HfO2 (Pca21), Sr on Hf's site next to Y on Hf's site; PBE0; binding energy (positive if they attract) (Sr_Hf(0) + Y_Hf(-1) → Sr_Hf–Y_Hf(-1)) 0.19 eV; binding energy (positive if they attract) (Sr_Hf(-2) + Y_Hf(-1) → Sr_Hf–Y_Hf(-3)) -0.31 eV